First-principles data

PBEsol + Boltzmann transport with a constant mean free path run on D019 Ir3W (P63/mmc, #194), r2SCAN-relaxed structure (remark: the same calculation in r2SCAN missed its lab check; a component's sign depends on the scattering that is assumed) finished: ordinary weak-field Hall coefficient at 295 K (negative if electron-like) (field along a) = -0.632 ×10⁻¹⁰ m³/C, ordinary weak-field Hall coefficient at 295 K (negative if electron-like) (field along c) = 2.97 ×10⁻¹⁰ m³/C, ordinary weak-field Hall coefficient at 295 K (negative if electron-like) (averaged over directions) = 0.569 ×10⁻¹⁰ m³/C
PBEsol + Boltzmann transport with a constant relaxation time run on Na2Ca2Ta3O10 (I4/mmm), r2SCAN structure (remark: the same calculation in r2SCAN missed its lab check on Hall coefficients for a constant mean free path; the mean Hall coefficient's sign depends on the scattering that is assumed; may not be converged; so anisotropic that a polycrystal's value can lie far from the mean; numerically unsure, as it hardly conducts in one direction) finished: ordinary weak-field Hall coefficient at 295 K (negative if electron-like) (field along a) = 6.84 ×10⁻¹⁰ m³/C, ordinary weak-field Hall coefficient at 295 K (negative if electron-like) (field along c) = -14.8 ×10⁻¹⁰ m³/C, ordinary weak-field Hall coefficient at 295 K (negative if electron-like) (averaged over directions) = -0.370 ×10⁻¹⁰ m³/C
r2SCAN + Boltzmann transport with a constant relaxation time run on LuNiBC (P4/nmm), r2SCAN structure (remark: this method missed its lab check on Hall coefficients for a constant mean free path; a component's sign depends on the scattering that is assumed) finished: ordinary weak-field Hall coefficient at 295 K (negative if electron-like) (field along a) = -6.70 ×10⁻¹⁰ m³/C, ordinary weak-field Hall coefficient at 295 K (negative if electron-like) (field along c) = -0.981 ×10⁻¹⁰ m³/C, ordinary weak-field Hall coefficient at 295 K (negative if electron-like) (averaged over directions) = -4.79 ×10⁻¹⁰ m³/C
LAK + Boltzmann transport with a constant relaxation time run on CaZn2Al2 (I4/mmm), r2SCAN structure (remark: the same calculation in r2SCAN missed its lab check on Hall coefficients for a constant mean free path) finished: ordinary weak-field Hall coefficient at 295 K (negative if electron-like) (field along a) = 0.956 ×10⁻¹⁰ m³/C, ordinary weak-field Hall coefficient at 295 K (negative if electron-like) (field along c) = 0.413 ×10⁻¹⁰ m³/C, ordinary weak-field Hall coefficient at 295 K (negative if electron-like) (averaged over directions) = 0.775 ×10⁻¹⁰ m³/C
r2SCAN + Boltzmann transport with a constant relaxation time run on LaPdGa6 intermetallic (P4/mmm, #123), r2SCAN-relaxed structure (remark: this method missed its lab check on Hall coefficients for a constant mean free path; so anisotropic that a polycrystal's value can lie far from the mean) finished: ordinary weak-field Hall coefficient at 295 K (negative if electron-like) (field along a) = 4.66 ×10⁻¹⁰ m³/C, ordinary weak-field Hall coefficient at 295 K (negative if electron-like) (field along c) = 2.14 ×10⁻¹⁰ m³/C, ordinary weak-field Hall coefficient at 295 K (negative if electron-like) (averaged over directions) = 3.82 ×10⁻¹⁰ m³/C
RPBE + Boltzmann transport with electron-phonon scattering run on rock-salt LaSb (Fm-3m, #225) (remark: the same calculation in r2SCAN missed its lab check on Hall coefficients for a constant mean free path; without dispersion, so weakly bound layers or chains may lie too far apart) finished: ordinary weak-field Hall coefficient at 295 K (negative if electron-like) = -65.8 ×10⁻¹⁰ m³/C, phonon-limited Hall mobility at 295 K = 82 cm²/(V s)
LAK + Boltzmann transport with a constant mean free path run on TlSr2CaCu2O7 (P4/mmm), r2SCAN structure (remark: the same calculation in r2SCAN missed its lab check; a component's sign depends on the scattering that is assumed; so anisotropic that a polycrystal's value can lie far from the mean; numerically unsure, as it hardly conducts in one direction) finished: ordinary weak-field Hall coefficient at 295 K (negative if electron-like) (field along a) = -15.2 ×10⁻¹⁰ m³/C, ordinary weak-field Hall coefficient at 295 K (negative if electron-like) (field along c) = -0.585 ×10⁻¹⁰ m³/C, ordinary weak-field Hall coefficient at 295 K (negative if electron-like) (averaged over directions) = -10.3 ×10⁻¹⁰ m³/C
r2SCAN + Boltzmann transport with electron-phonon scattering run on D1a Ni4Mo (remark: this method missed its lab check on Hall coefficients for a constant mean free path) finished: ordinary weak-field Hall coefficient at 295 K (negative if electron-like) (field along a) = 1.83 ×10⁻¹⁰ m³/C, ordinary weak-field Hall coefficient at 295 K (negative if electron-like) (field along c) = 0.895 ×10⁻¹⁰ m³/C, ordinary weak-field Hall coefficient at 295 K (negative if electron-like) (averaged over directions) = 1.52 ×10⁻¹⁰ m³/C, phonon-limited Hall mobility at 295 K (from the means over directions) = 4.6 cm²/(V s)
r2SCAN with spin–orbit coupling + Boltzmann transport with a constant relaxation time run on Pt5CdAs (P4/mmm), r2SCAN structure (remark: the same calculation in r2SCAN missed its lab check on Hall coefficients for a constant mean free path) finished: ordinary weak-field Hall coefficient at 295 K (negative if electron-like) (field along a) = 5.01 ×10⁻¹⁰ m³/C, ordinary weak-field Hall coefficient at 295 K (negative if electron-like) (field along c) = 1.10 ×10⁻¹⁰ m³/C, ordinary weak-field Hall coefficient at 295 K (negative if electron-like) (averaged over directions) = 3.71 ×10⁻¹⁰ m³/C
HSE06 + Boltzmann transport with a constant relaxation time run on LaIrP (lanthanum iridium phosphide) (I41md, #109), r2SCAN-relaxed structure (remark: the same calculation in r2SCAN missed its lab check on Hall coefficients for a constant mean free path; a component's sign depends on the scattering that is assumed) finished: ordinary weak-field Hall coefficient at 295 K (negative if electron-like) (field along a) = 1.17 ×10⁻¹⁰ m³/C, ordinary weak-field Hall coefficient at 295 K (negative if electron-like) (field along c) = -0.410 ×10⁻¹⁰ m³/C, ordinary weak-field Hall coefficient at 295 K (negative if electron-like) (averaged over directions) = 0.641 ×10⁻¹⁰ m³/C
r2SCAN with spin–orbit coupling + Boltzmann transport with a constant relaxation time run on Mo3NiB3 (molybdenum nickel boride) (Cmcm, #63), r²SCAN geometry, a < b < c setting (remark: the same calculation in r2SCAN missed its lab check on Hall coefficients for a constant mean free path) finished: ordinary weak-field Hall coefficient at 295 K (negative if electron-like) (field along a) = -2.92 ×10⁻¹⁰ m³/C, ordinary weak-field Hall coefficient at 295 K (negative if electron-like) (field along b) = -1.68 ×10⁻¹⁰ m³/C, ordinary weak-field Hall coefficient at 295 K (negative if electron-like) (field along c) = -4.43 ×10⁻¹⁰ m³/C, ordinary weak-field Hall coefficient at 295 K (negative if electron-like) (averaged over directions) = -3.01 ×10⁻¹⁰ m³/C
r2SCAN + Boltzmann transport with electron-phonon scattering run on L12 ZrAl3 (remark: this method missed its lab check on Hall coefficients for a constant mean free path) finished: ordinary weak-field Hall coefficient at 295 K (negative if electron-like) = -1.12 ×10⁻¹⁰ m³/C, phonon-limited Hall mobility at 295 K = 11 cm²/(V s)